Relaxed structures from a DFT study of Rh on Ti's site in SrTiO3 (I4/mcm)

They can include metastable forms and reference structures, such as a clean host or a free molecule. Learned potentials proposed many of the starting structures, and made any amorphous part.

A periodic cell (O78RhSr26Ti25, charge -1), relaxed in HSE06:
130
Lattice="11.0356 -5.5178 0 8.2767 8.2767 3.913 -2.7588 2.759 11.7386" pbc="T T T"
Sr 11.064 -2.768 1.927
Sr 2.775 -0.002 1.913
Sr 8.309 -0.007 1.93
Sr 5.542 2.76 1.922
O 8.253 -2.683 1.985
O 5.472 -0.091 1.99
O 10.999 -0.093 1.988
O 2.747 2.848 1.993
O 9.558 -4.209 3.886
Ti 8.325 -2.763 3.901
Ti 5.565 0.002 3.87
Ti 11.077 0.007 3.866
O 4.035 1.313 3.884
O 9.555 1.303 3.883
O 15.079 1.307 3.881
O 1.286 1.439 3.886
O 6.798 1.426 3.871
O 12.319 1.428 3.871
Ti 2.801 2.761 3.868
Ti 8.316 2.77 3.863
Ti 13.823 2.786 3.864
Ti 5.549 5.534 3.865
Ti 11.044 5.553 3.864
O 9.622 6.788 3.872
O 6.789 6.917 3.865
Rh 8.271 8.272 3.918
O 4.165 -1.455 4.011
O 9.685 -1.455 3.996
O 6.919 -1.32 3.99
O 12.442 -1.323 3.991
O 9.693 4.05 4.008
O 4.17 4.067 4.01
O 15.201 4.069 4
O 6.926 4.18 4.002
O 12.453 4.181 3.992
Sr 2.794 0.001 5.84
Sr 8.307 -0.014 5.844
Sr 13.82 0.004 5.832
Sr 5.551 2.76 5.835
Sr 11.071 2.761 5.834
Sr 16.579 2.767 5.841
Sr 8.306 5.524 5.828
Sr 13.826 5.52 5.834
O 8.239 -2.842 5.884
Sr 11.053 -2.759 5.85
O 5.489 0.089 5.9
O 11.017 0.081 5.894
O 2.723 2.678 5.906
O 8.238 2.663 5.905
O 13.77 2.666 5.899
O 5.492 5.595 5.908
O 11.029 5.584 5.907
O 8.26 8.191 5.93
Ti 8.313 -2.765 7.841
O 6.796 -1.436 7.78
O 9.567 -1.315 7.766
Ti 5.566 0.002 7.79
Ti 11.077 -0.01 7.781
Ti 2.806 2.763 7.78
Ti 8.327 2.758 7.777
Ti 13.838 2.755 7.78
O 1.278 4.071 7.8
O 6.795 4.071 7.797
O 12.318 4.065 7.798
O 4.035 4.198 7.796
O 9.553 4.194 7.783
O 15.075 4.189 7.783
Ti 5.566 5.52 7.781
Ti 11.089 5.517 7.781
Ti 8.326 8.275 7.786
O 1.406 1.31 7.917
O 6.923 1.311 7.923
O 12.448 1.309 7.896
O 4.16 1.445 7.901
O 9.682 1.441 7.908
O 15.207 1.44 7.911
O 6.927 6.822 7.92
O 9.692 6.949 7.913
O 8.27 -2.685 9.735
O 5.47 -0.078 9.804
O 11.018 -0.069 9.8
Sr 2.786 0.006 9.76
Sr 8.308 -0.026 9.769
Sr 11.07 2.739 9.756
Sr -0.005 2.757 9.773
O 2.739 2.838 9.817
Sr 5.549 2.752 9.754
O 8.255 2.847 9.816
O 13.764 2.829 9.808
O 5.483 5.425 9.819
O 11.003 5.414 9.816
Sr 2.776 5.518 9.756
Sr 8.313 5.518 9.753
Sr 13.839 5.508 9.762
Sr 5.545 8.289 9.768
O 8.264 8.347 9.805
Ti 5.57 0.002 11.709
Ti 11.047 -0.04 11.695
O 4.057 1.321 11.711
O 9.571 1.336 11.708
O 1.312 1.422 11.699
O 6.805 1.45 11.699
O 12.328 1.441 11.699
Ti 13.82 2.735 11.693
Ti 2.806 2.761 11.693
Ti 8.324 2.759 11.692
Ti 5.567 5.518 11.691
Ti 11.084 5.517 11.689
O 4.047 6.832 11.708
O 9.566 6.831 11.697
O 6.802 6.954 11.701
O 12.317 6.953 11.698
Ti 8.326 8.279 11.696
O 9.745 -1.404 11.81
O 6.913 -1.284 11.798
O 4.178 4.066 11.838
O 9.682 4.078 11.836
O 15.197 4.067 11.803
O 1.433 4.204 11.817
O 6.931 4.208 11.825
O 12.446 4.201 11.825
O 6.936 9.707 11.789
O 13.761 2.659 13.722
Sr 11.065 2.758 13.658
Sr 8.308 5.526 13.666
Sr 13.832 5.521 13.672
O 5.496 5.603 13.731
O 11.018 5.598 13.725
O 8.258 8.17 13.713
Sr 5.537 8.3 13.673

A periodic cell (O78RhSr26Ti25, net moment 1 μB), relaxed in HSE06:
130
Lattice="11.0356 -5.5178 0 8.2767 8.2767 3.913 -2.7588 2.759 11.7386" pbc="T T T"
Sr 11.065 -2.767 1.931
Sr 2.784 -0.006 1.924
Sr 8.317 -0.004 1.934
Sr 5.554 2.751 1.925
O 8.263 -2.7 1.998
O 5.484 -0.082 1.996
O 11.006 -0.082 1.997
O 2.751 2.83 2.001
O 9.58 -4.194 3.906
Ti 8.34 -2.763 3.894
Ti 5.578 -0.003 3.872
Ti 11.099 -0.004 3.871
O 4.056 1.329 3.899
O 9.574 1.326 3.899
O 15.1 1.326 3.897
O 1.307 1.437 3.903
O 6.812 1.433 3.888
O 12.336 1.43 3.886
Ti 2.801 2.738 3.867
Ti 8.338 2.752 3.867
Ti 13.857 2.753 3.868
Ti 5.55 5.484 3.868
Ti 11.096 5.511 3.873
O 9.578 6.828 3.883
O 6.818 6.95 3.871
Rh 8.28 8.269 3.925
O 4.165 -1.441 4.006
O 9.687 -1.44 4.002
O 6.924 -1.322 3.989
O 12.45 -1.322 3.99
O 4.181 4.089 4.006
O 9.683 4.08 4.002
O 15.208 4.07 4.002
O 6.929 4.203 3.995
O 12.441 4.197 3.99
Sr 2.804 -0.002 5.847
Sr 8.321 -0.011 5.848
Sr 13.832 -0.004 5.845
Sr 5.559 2.75 5.845
Sr 11.082 2.754 5.843
Sr 8.319 5.512 5.842
Sr 13.838 5.516 5.849
O 8.244 -2.833 5.903
Sr 11.067 -2.76 5.856
O 5.497 0.074 5.906
O 11.029 0.073 5.903
O 2.736 2.695 5.912
O 8.245 2.684 5.91
O 13.769 2.683 5.906
Sr 16.588 2.762 5.851
O 5.504 5.591 5.913
O 11.023 5.579 5.911
O 8.266 8.196 5.933
Ti 8.338 -2.75 7.826
O 6.812 -1.433 7.797
O 9.583 -1.329 7.776
Ti 5.58 0.003 7.788
Ti 11.095 -0.003 7.784
Ti 2.816 2.763 7.782
Ti 8.338 2.757 7.781
Ti 13.853 2.758 7.784
O 1.297 4.08 7.817
O 6.814 4.083 7.815
O 12.335 4.08 7.811
O 4.056 4.188 7.811
O 9.573 4.184 7.807
O 15.093 4.183 7.806
Ti 5.577 5.517 7.783
Ti 11.098 5.517 7.785
Ti 8.333 8.265 7.806
O 1.406 1.314 7.909
O 6.921 1.319 7.918
O 12.444 1.319 7.905
O 4.16 1.432 7.902
O 9.681 1.43 7.902
O 15.204 1.433 7.907
O 6.927 6.838 7.922
O 9.69 6.947 7.914
O 8.281 -2.693 9.752
O 5.48 -0.075 9.817
O 11.011 -0.07 9.812
Sr 2.797 0.003 9.753
Sr 8.312 -0.018 9.771
Sr 0.005 2.759 9.779
O 2.744 2.817 9.827
Sr 5.556 2.762 9.754
O 8.26 2.821 9.825
Sr 11.078 2.758 9.75
O 13.768 2.815 9.82
O 5.487 5.436 9.826
O 11.012 5.428 9.824
Sr 2.795 5.525 9.752
Sr 8.32 5.517 9.758
Sr 13.848 5.517 9.76
Sr 5.56 8.29 9.766
O 8.273 8.334 9.808
Ti 5.543 0.026 11.702
Ti 11.079 0.014 11.69
O 4.065 1.306 11.727
O 9.571 1.306 11.73
O 1.292 1.422 11.718
O 6.816 1.412 11.719
O 12.323 1.41 11.71
Ti 2.798 2.779 11.695
Ti 8.328 2.767 11.696
Ti 13.853 2.766 11.697
Ti 5.571 5.528 11.693
Ti 11.096 5.523 11.693
O 4.052 6.829 11.724
O 9.577 6.831 11.716
O 6.816 6.936 11.713
O 12.333 6.938 11.714
Ti 8.337 8.283 11.707
O 9.693 -1.445 11.82
O 6.932 -1.334 11.803
O 4.16 4.066 11.833
O 9.68 4.067 11.831
O 15.194 4.065 11.809
O 1.402 4.177 11.817
O 6.92 4.178 11.821
O 12.44 4.179 11.825
O 6.932 9.693 11.786
O 13.76 2.668 13.73
Sr 11.071 2.757 13.665
Sr 8.319 5.516 13.664
Sr 13.845 5.523 13.674
O 5.501 5.587 13.736
O 11.02 5.587 13.735
O 8.257 8.188 13.721
Sr 5.558 8.293 13.68

A periodic cell (O78RhSr26Ti25, charge +2, net moment 3 μB), relaxed in HSE06:
130
Lattice="11.0356 -5.5178 0 8.2767 8.2767 3.913 -2.7588 2.759 11.7386" pbc="T T T"
O 8.327 -2.701 1.933
O 5.564 -0.05 1.916
O 11.073 -0.047 1.92
O 2.809 2.815 1.911
Sr 11.034 -2.737 1.974
Sr 2.766 -0.005 1.983
Sr 8.259 0.019 1.979
Sr 5.521 2.751 1.981
O 9.676 -4.171 3.831
O 4.152 1.346 3.844
O 1.384 1.419 3.809
O 6.908 1.439 3.845
O 9.665 1.354 3.85
O 12.427 1.44 3.845
O 15.178 1.351 3.841
O 9.597 6.887 3.83
O 6.912 7.005 3.808
Ti 8.246 -2.763 3.863
O 4.23 -1.405 3.914
O 9.746 -1.41 3.938
O 6.996 -1.341 3.925
O 12.508 -1.335 3.913
Ti 5.481 -0.004 3.945
O 4.234 4.108 3.93
O 9.745 4.124 3.914
O 15.291 4.097 3.923
O 6.989 4.214 3.903
O 12.499 4.214 3.925
Ti 11.01 -0.016 3.96
Ti 2.71 2.729 3.953
Ti 8.264 2.742 3.957
Ti 13.816 2.697 3.959
Ti 5.481 5.441 3.954
Ti 11.093 5.438 3.963
O 5.567 0.048 5.838
O 11.085 0.052 5.835
O 2.789 2.693 5.822
O 8.319 2.724 5.826
O 13.835 2.719 5.829
O 5.584 5.593 5.813
O 11.068 5.595 5.824
O 8.309 8.202 5.771
O 8.319 -2.826 5.868
Sr 11.031 -2.749 5.891
Sr 2.749 -0.012 5.907
Sr 8.264 0.014 5.874
Sr 13.775 -0.016 5.91
Sr 5.504 2.736 5.907
Sr 11.029 2.737 5.907
Sr 16.542 2.745 5.892
Sr 8.279 5.488 5.9
Sr 13.778 5.51 5.903
Ti 8.266 -2.742 7.732
O 4.156 4.177 7.733
O 6.914 -1.432 7.775
O 9.659 -1.351 7.764
Ti 5.483 -0.001 7.847
O 1.463 1.345 7.833
O 6.986 1.344 7.827
O 12.495 1.347 7.842
O 4.23 1.407 7.838
O 9.742 1.41 7.828
O 15.256 1.417 7.818
O 1.393 4.098 7.76
O 6.911 4.103 7.757
O 12.429 4.109 7.755
O 9.672 4.183 7.756
O 15.193 4.186 7.762
O 6.989 6.876 7.821
O 9.736 6.951 7.82
Ti 11.006 0.011 7.874
Ti 2.718 2.756 7.869
Ti 8.238 2.759 7.87
Ti 13.762 2.758 7.871
Ti 5.482 5.513 7.861
Ti 10.994 5.517 7.87
Ti 8.243 8.268 7.923
O 11.06 -0.07 9.75
O 2.81 2.812 9.743
O 8.322 2.807 9.744
O 13.845 2.816 9.747
O 5.556 5.474 9.733
O 11.075 5.483 9.741
O 8.313 8.349 9.742
O 8.323 -2.673 9.813
O 5.579 -0.06 9.764
Sr 2.74 -0.003 9.783
Sr 8.27 0.024 9.779
Sr -0.001 2.767 9.788
Sr 5.498 2.777 9.793
Sr 11.018 2.784 9.801
Sr 2.755 5.528 9.797
Sr 8.252 5.505 9.817
Sr 13.765 5.528 9.78
Sr 5.492 8.26 9.792
Ti 5.438 0.044 11.73
O 4.134 1.318 11.67
O 9.65 1.315 11.672
O 1.357 1.448 11.661
O 6.899 1.412 11.675
O 12.395 1.415 11.659
Rh -2.736 2.761 11.722
O 4.225 4.095 11.738
O 9.745 4.098 11.743
O 1.462 4.181 11.741
O 6.982 4.172 11.736
O 12.501 4.174 11.739
O 4.131 6.849 11.672
O 6.901 6.946 11.662
O 9.659 6.862 11.672
O 12.432 6.939 11.676
O 9.728 -1.47 11.767
O 7.045 -1.354 11.768
Ti 11.064 0.088 11.777
Ti 2.698 2.786 11.774
Ti 8.23 2.761 11.78
Ti 13.799 2.807 11.786
O 15.258 4.095 11.778
Ti 5.475 5.519 11.78
Ti 10.992 5.518 11.785
Ti 8.235 8.274 11.809
O 6.975 9.698 11.776
O 13.822 2.71 13.658
Sr 11.016 2.77 13.721
Sr 8.262 5.493 13.719
Sr 13.778 5.528 13.685
O 5.563 5.572 13.651
O 11.074 5.584 13.658
O 8.309 8.234 13.665
Sr 5.52 8.258 13.704

A periodic cell (O78RhSr26Ti25, charge +1, net moment 2 μB), relaxed in HSE06:
130
Lattice="11.0356 -5.5178 0 8.2767 8.2767 3.913 -2.7588 2.759 11.7386" pbc="T T T"
O 8.341 -2.711 1.91
O 5.556 -0.054 1.911
O 11.073 -0.054 1.913
O 2.816 2.841 1.92
Sr 11.031 -2.761 1.99
Sr 2.741 0 1.993
Sr 8.26 0.009 1.992
Sr 5.508 2.759 1.991
O 4.143 1.344 3.837
O 15.147 1.335 3.837
O 1.387 1.446 3.843
O 6.902 1.443 3.836
O 9.656 1.355 3.838
O 12.405 1.462 3.83
O 9.567 6.911 3.833
O 6.854 6.967 3.834
O 9.663 -4.17 3.851
Ti 8.246 -2.772 3.932
O 4.233 -1.411 3.919
O 9.751 -1.408 3.925
O 6.995 -1.33 3.907
O 12.515 -1.314 3.919
O 4.245 4.11 3.932
O 9.745 4.132 3.912
O 15.304 4.081 3.914
O 6.988 4.208 3.911
O 12.508 4.236 3.922
Ti 5.484 -0.009 3.954
Ti 11.017 -0.019 3.96
Ti 2.732 2.744 3.957
Ti 8.266 2.734 3.956
Ti 13.824 2.688 3.955
Ti 11.105 5.435 3.952
Ti 5.523 5.474 3.964
O 8.311 -2.81 5.841
O 5.565 0.061 5.829
O 11.084 0.067 5.825
O 2.809 2.71 5.832
O 8.319 2.718 5.824
O 13.834 2.72 5.82
O 5.556 5.576 5.836
O 11.058 5.612 5.816
O 8.3 8.208 5.849
Sr 11.023 -2.767 5.89
Sr 2.737 -0.006 5.897
Sr 8.261 -0.004 5.887
Sr 13.79 -0.022 5.905
Sr 5.505 2.748 5.903
Sr 11.029 2.734 5.905
Sr 16.57 2.744 5.89
Sr 8.272 5.517 5.894
Sr 13.785 5.511 5.919
O 6.901 -1.428 7.747
O 9.659 -1.329 7.741
O 12.418 4.107 7.739
O 9.663 4.193 7.746
Ti 8.243 -2.761 7.818
O 1.472 1.342 7.83
O 6.994 1.341 7.828
O 12.506 1.346 7.823
O 4.236 1.418 7.846
O 9.749 1.425 7.827
O 15.263 1.428 7.825
O 1.384 4.095 7.754
O 6.902 4.098 7.755
O 4.144 4.185 7.759
O 15.183 4.195 7.75
O 9.748 6.954 7.837
Ti 5.483 -0.006 7.861
Ti 10.999 -0.002 7.868
Ti 2.724 2.757 7.869
Ti 8.24 2.758 7.867
Ti 13.76 2.75 7.867
Ti 5.484 5.515 7.867
Ti 10.997 5.512 7.869
O 6.983 6.86 7.855
Ti 8.244 8.263 7.871
O 8.313 -2.69 9.738
O 11.072 -0.058 9.738
O 2.801 2.815 9.747
O 8.324 2.816 9.74
O 13.831 2.819 9.734
O 5.551 5.462 9.746
O 11.074 5.47 9.741
O 8.321 8.341 9.738
O 5.584 -0.072 9.754
Sr 2.74 -0.003 9.774
Sr 8.269 0.018 9.778
Sr -0.009 2.766 9.779
Sr 5.497 2.775 9.794
Sr 11.015 2.767 9.803
Sr 2.742 5.526 9.797
Sr 8.253 5.517 9.81
Sr 13.769 5.516 9.8
Sr 5.498 8.267 9.798
O 12.392 1.433 11.649
O 7.067 -1.37 11.748
O 4.118 1.304 11.666
O 9.648 1.323 11.664
O 6.894 1.415 11.657
O 1.331 1.472 11.656
Rh -2.738 2.759 11.727
O 4.238 4.08 11.746
O 9.749 4.096 11.747
O 15.262 4.089 11.738
O 1.486 4.207 11.745
O 6.99 4.179 11.741
O 12.506 4.188 11.743
O 4.125 6.843 11.665
O 9.652 6.858 11.676
O 6.895 6.952 11.662
O 12.419 6.952 11.664
O 6.985 9.707 11.738
O 9.773 -1.432 11.774
Ti 5.433 0.044 11.76
Ti 11.015 0.038 11.783
Ti 2.691 2.79 11.779
Ti 8.232 2.758 11.781
Ti 13.764 2.769 11.782
Ti 5.471 5.512 11.778
Ti 10.995 5.512 11.785
Ti 8.233 8.274 11.779
O 13.818 2.702 13.646
Sr 11.023 2.753 13.722
Sr 8.259 5.496 13.709
Sr 13.786 5.506 13.703
O 5.56 5.582 13.651
O 11.075 5.594 13.656
Sr 5.502 8.262 13.706
O 8.296 8.254 13.662

A periodic cell (O78RhSr26Ti25, net moment 1 μB), relaxed in HSE06:
130
Lattice="11.0356 -5.5178 0 8.2767 8.2767 3.913 -2.7588 2.759 11.7386" pbc="T T T"
O 8.324 -2.679 1.916
O 5.56 -0.078 1.912
O 11.073 -0.075 1.911
O 2.813 2.857 1.916
Sr 11.021 -2.773 1.969
Sr 2.729 0.007 1.98
Sr 8.253 0.002 1.977
Sr 5.498 2.768 1.99
O 9.656 -4.182 3.818
O 4.139 1.333 3.821
O 9.645 1.328 3.819
O 15.134 1.333 3.822
O 1.381 1.441 3.824
O 6.897 1.427 3.814
O 12.394 1.451 3.815
O 9.631 6.846 3.815
O 6.831 6.924 3.829
Ti 8.236 -2.761 3.93
O 4.233 -1.419 3.928
O 9.751 -1.424 3.935
O 6.995 -1.336 3.932
O 12.51 -1.321 3.931
Ti 5.476 0.004 3.949
O 4.228 4.099 3.937
O 9.745 4.093 3.93
O 15.248 4.106 3.929
O 6.976 4.176 3.927
O 12.485 4.208 3.93
Ti 10.995 -0.002 3.954
Ti 13.775 2.736 3.955
Ti 2.733 2.778 3.95
Ti 8.241 2.755 3.953
Ti 5.514 5.537 3.955
Ti 11.027 5.487 3.955
O 8.315 -2.837 5.842
O 5.565 0.08 5.827
O 11.077 0.083 5.824
O 2.802 2.69 5.83
O 8.313 2.683 5.823
O 13.827 2.696 5.82
O 5.54 5.587 5.835
O 11.067 5.614 5.819
O 8.304 8.195 5.83
Sr 11.021 -2.756 5.886
Sr 2.734 0.008 5.89
Sr 8.252 0.005 5.887
Sr 13.786 -0.003 5.892
Sr 5.494 2.773 5.889
Sr 11.015 2.753 5.894
Sr 16.57 2.758 5.87
Sr 8.258 5.537 5.881
Sr 13.774 5.515 5.891
O 6.9 -1.431 7.74
O 9.653 -1.323 7.732
O 1.377 4.093 7.736
O 6.895 4.093 7.733
O 12.413 4.1 7.727
O 4.134 4.191 7.746
O 9.655 4.197 7.724
O 15.178 4.195 7.731
Ti 8.237 -2.762 7.823
O 1.472 1.341 7.842
O 6.996 1.336 7.846
O 12.51 1.342 7.837
O 4.236 1.428 7.845
O 9.753 1.432 7.842
O 15.265 1.432 7.838
O 9.747 6.954 7.837
Ti 5.474 0.004 7.858
Ti 10.993 0.001 7.866
Ti 2.72 2.767 7.864
Ti 8.234 2.763 7.865
Ti 13.756 2.756 7.865
Ti 5.483 5.526 7.863
Ti 10.995 5.517 7.866
O 6.986 6.853 7.854
Ti 8.247 8.283 7.865
O 8.309 -2.678 9.747
O 5.562 -0.077 9.742
O 11.077 -0.073 9.735
O 2.799 2.837 9.742
O 8.321 2.847 9.735
O 13.834 2.844 9.732
O 5.553 5.447 9.741
O 11.071 5.45 9.734
O 8.314 8.366 9.73
Sr 2.737 0.003 9.804
Sr 8.254 0.004 9.804
Sr -0.017 2.76 9.8
Sr 5.492 2.767 9.803
Sr 11.01 2.764 9.806
Sr 2.739 5.521 9.803
Sr 8.251 5.522 9.807
Sr 13.765 5.522 9.799
Sr 5.496 8.27 9.796
O 4.141 1.326 11.649
O 9.657 1.347 11.643
O 1.374 1.442 11.642
O 6.892 1.444 11.64
O 12.404 1.436 11.632
O 4.129 6.851 11.647
O 9.652 6.861 11.645
O 6.893 6.962 11.641
O 12.416 6.957 11.641
Rh -2.742 2.764 11.725
O 9.768 -1.396 11.777
O 6.98 -1.323 11.757
Ti 5.473 0.002 11.765
Ti 11.004 0.014 11.778
Ti 2.712 2.765 11.778
Ti 8.235 2.757 11.779
Ti 13.757 2.763 11.779
O 4.239 4.092 11.756
O 9.751 4.107 11.757
O 15.266 4.091 11.753
O 1.484 4.196 11.757
O 6.995 4.198 11.755
O 12.508 4.194 11.751
Ti 5.477 5.516 11.778
Ti 10.995 5.519 11.783
Ti 8.237 8.277 11.781
O 6.99 9.715 11.763
O 13.814 2.68 13.644
O 5.559 5.605 13.649
O 11.073 5.612 13.65
Sr 11.018 2.76 13.723
Sr 8.253 5.512 13.718
Sr 13.787 5.52 13.725
O 8.306 8.214 13.652
Sr 5.495 8.281 13.72

A periodic cell (O78RhSr26Ti25, charge -1), relaxed in HSE06:
130
Lattice="11.0356 -5.5178 0 8.2767 8.2767 3.913 -2.7588 2.759 11.7386" pbc="T T T"
Sr 11.064 -2.769 1.948
Sr 2.775 -0.003 1.934
Sr 5.541 2.759 1.943
O 8.253 -2.687 2.005
O 5.471 -0.088 2.01
O 10.997 -0.09 2.007
Sr 8.309 -0.008 1.951
O 2.747 2.843 2.013
O 9.555 -4.212 3.91
Ti 8.325 -2.764 3.922
Ti 5.565 0.002 3.891
Ti 11.077 0.007 3.887
O 4.031 1.31 3.907
O 9.551 1.3 3.906
O 15.076 1.304 3.904
O 1.283 1.441 3.908
O 6.794 1.429 3.893
O 12.315 1.431 3.892
Ti 2.802 2.76 3.889
Ti 8.316 2.769 3.884
Ti 13.823 2.785 3.884
Ti 5.548 5.534 3.886
Ti 11.044 5.552 3.885
O 9.619 6.785 3.895
O 6.785 6.92 3.887
Rh 8.27 8.272 3.938
O 4.166 -1.458 4.029
O 9.686 -1.458 4.014
O 6.921 -1.318 4.006
O 12.444 -1.321 4.007
O 9.694 4.047 4.026
O 4.171 4.064 4.027
O 15.203 4.066 4.017
O 6.928 4.182 4.018
O 12.455 4.183 4.009
Sr 8.305 5.523 5.848
O 8.237 -2.839 5.904
Sr 11.053 -2.76 5.871
Sr 2.793 0.001 5.861
Sr 8.307 -0.014 5.865
Sr 13.82 0.004 5.853
O 5.489 0.085 5.919
O 11.017 0.076 5.914
O 2.721 2.682 5.926
O 8.236 2.667 5.925
O 13.768 2.669 5.918
Sr 5.55 2.759 5.856
Sr 11.071 2.76 5.855
Sr 16.579 2.766 5.862
Sr 13.825 5.52 5.855
O 5.492 5.59 5.928
O 11.029 5.579 5.926
O 8.259 8.195 5.95
O 6.792 -1.439 7.803
O 9.564 -1.313 7.788
Ti 5.566 0.001 7.811
Ti 11.078 -0.011 7.802
Ti 2.806 2.763 7.8
Ti 8.327 2.758 7.798
Ti 13.838 2.755 7.8
O 1.274 4.068 7.824
O 6.792 4.068 7.821
O 12.315 4.062 7.822
O 4.031 4.2 7.818
O 9.55 4.196 7.805
O 15.071 4.191 7.805
Ti 5.566 5.519 7.802
Ti 11.089 5.516 7.802
Ti 8.326 8.275 7.806
Ti 8.313 -2.766 7.862
O 1.407 1.307 7.934
O 6.925 1.308 7.941
O 12.449 1.305 7.914
O 4.162 1.447 7.917
O 9.684 1.443 7.924
O 15.209 1.442 7.927
O 6.929 6.819 7.937
O 9.694 6.952 7.929
O 8.27 -2.689 9.755
O 5.468 -0.075 9.823
O 11.017 -0.065 9.819
Sr 2.785 0.005 9.781
Sr 8.308 -0.027 9.79
Sr 11.07 2.739 9.777
Sr -0.005 2.757 9.794
O 2.739 2.833 9.837
Sr 5.549 2.752 9.775
O 8.255 2.842 9.836
O 13.764 2.825 9.827
O 5.481 5.429 9.838
O 11.001 5.418 9.835
Sr 2.776 5.517 9.777
Sr 8.313 5.517 9.773
Sr 13.838 5.507 9.783
Sr 5.544 8.288 9.788
O 8.264 8.342 9.825
Ti 5.57 0.002 11.73
Ti 11.047 -0.041 11.716
O 4.053 1.318 11.734
O 9.567 1.332 11.731
O 1.308 1.424 11.721
O 12.325 1.442 11.721
O 6.801 1.452 11.721
Ti 13.819 2.734 11.714
Ti 2.806 2.76 11.714
Ti 8.324 2.758 11.713
Ti 5.566 5.518 11.711
Ti 11.083 5.517 11.71
O 4.043 6.829 11.731
O 9.562 6.828 11.72
O 6.798 6.956 11.724
O 12.314 6.955 11.72
Ti 8.326 8.278 11.717
O 9.747 -1.407 11.828
O 6.915 -1.282 11.815
O 15.199 4.064 11.821
O 1.435 4.207 11.834
O 6.932 4.21 11.841
O 12.448 4.203 11.841
O 6.937 9.709 11.806
O 4.179 4.063 11.855
O 9.684 4.075 11.854
O 13.758 2.663 13.742
Sr 11.065 2.757 13.679
Sr 8.308 5.526 13.686
Sr 13.832 5.52 13.692
O 11.018 5.593 13.745
O 8.256 8.174 13.733
Sr 5.536 8.299 13.694
O 5.496 5.599 13.75
